Q: What does transition-state theory on optB88-vdW//r²SCAN+rVV10 give for the reaction O-[C4H12NSi]* + MoO2Br2 → O-MoOBr2(O[C4H12NSi])* at a full inhibitor layer of bis(dimethylamino)dimethylsilane (bound by SiMe2(NMe2)2 + H* → SiC4H12N* + C2H7N; 2.1 per nm²), less one molecule per cell, on amorphous SiO2 with 4.1×10¹⁴ OH/cm² (surface cell area 1.45 nm², p = 10 Pa) (remark: not checked against measurements; an unconfirmed saddle; one patch of a glass that a learned potential made; the reference layer relaxed to a lower form; the slab has a lower form; with estimated vibrations)?
A: The log10 of the rate constant of the reaction from the adsorbed state in s⁻¹ (400 °C) is 0.5.